Computed values

r2SCAN gives Ga3AlP2Sb2 (Cm) a lattice parameter along the a axis of 15.18 Å, a length of lattice vector b of 4.090 Å and a cell length c of 7.088 Å.
r²SCAN+rVV10 gives a neutral native titanium interstitial (Ti$_{\mathrm{i}}$) in 1T-titanium disulfide (Ti-rich chemical potentials, 27 atoms per supercell, biaxial ε$_{∥}$ = +1.5% in (0001)) (remark: doubtful: it includes the strain energy of another functional's geometry) an energy of formation of -2.8 eV.
PBE+D3 predicts that a neutral vacancy on the indium sublattice (V$_{\mathrm{In}}$) in In$_{2}$Cu (Fm$\bar{3}$m, No. 225) (24-atom supercell) has a near-Fermi-level density of states (DOS, window half-width ≈ 0.4 eV) of 0.367 states/eV per atom.
revPBE+D3(BJ) gives the (100) face of In$_{2}$BAlN$_{4}$ (I$\bar{4}$, No. 82) (6.8 Å thick layer) (remark: doubtful: it includes the strain energy of another functional's geometry) a surface energy σ of 2.7 J/m2.
PBE gives InGa2Al2As5 (Cm) a m$_{h}$* (harmonic average over directions) of 0.098 m_0.
r2SCAN predicts that the (010) face of RuVO$_{4}$ (Cmmm, No. 65) (9.9 Å thick layer) has a work function φ of 6.3 eV.
PET-OMAD-S (machine-learned potential) predicts that the (100) face of MgZn$_{2}$Te$_{3}$ (Imm2, No. 44) (8.7 Å thick layer) has a surface energy σ of 0.3 J/m2.
LDA predicts that a (110) film of GaN (about 8 Å thick, with Al for the outermost Ga) has a mean nearest-neighbor separation of 1.858 Å, a thickness t measured between outermost atomic centres of 6.220 Å and a substituent–host NN distance in the slab of 1.785 Å.
PBEsol predicts that the (11$\bar{2}$0) face of Al$_{2}$PAs (R3m, No. 160) (3.9 Å thick layer) has an electron affinity of 3.8 eV.
PBE gives the (010) face of In$_{2}$GaP$_{2}$As (Imm2, No. 44) (8.3 Å thick layer) an electron affinity of 4.1 eV.
r2SCAN gives Hg$_{2}$PbSnS$_{4}$ (Cmmm, No. 65) an atomic volume of 23 Å³/atom.
AM05 gives tungsten on the niobium site (W$_{\mathrm{Nb}}$) in VNbO$_{4}$ (I4$_{1}$md, No. 109) (16.7% W-doped) a near-Fermi-level density of states (DOS, window half-width ≈ 0.4 eV) of 0.434 states/eV per atom, an electron spin polarization in an energy window around E$_{F}$ of 79.58 %, a total magnetic moment per cell of 13 μB and a largest local magnetic moment (spin contribution) of 1.794 μB.